crystal, space group, method, remark, net magnetic moment [μB per atom]
Ba2Ag3Ga, Imm2, r2SCAN+rVV10, -, 0.09
CuHg2AlS4, "I-4, No. 82", DFT (r2SCAN), -, 0.00
ordered Mg0.5Zn0.5SiP2, "I-4, No. 82", hybrid DFT (HSE06), -, 0.00
Gd3CuO6, "P-1, No. 2", r2SCAN+U, -, 0.00
Fe13Ir3, "Pm-3m, No. 221", DFT (r2SCAN), -, 2.43
ErZnAsO, P4/nmm, hybrid DFT (HSE06), 4f moments left out, 0.00
Cr2B, Fddd, DFT (PBEsol), -, 0.00
α-Ga4GeO8, C2/m, r2SCANh, -, 0.00
TlSn2Te3, P-3m1, r2SCAN+rVV10, -, 0.00
Y2W2C3, "C2/m, No. 12", DFT (r2SCAN), -, 0.00
WGeAs, "C2/m, No. 12", DFT (r2SCAN), -, 0.00
HfSnO3, R-3, HSE06+D3, -, 0.00
sodium tetrafluoroaluminate, "Cmcm, No. 63", DFT (r2SCAN), -, 0.00
nickelphosphide (trinickel phosphide), -, DFT (r2SCAN), -, 0.00
antiperovskite Co3CuN, -, revTPSS, -, 0.89
1T-TaSe2, P-3m1, r2SCAN+rVV10, -, 0.00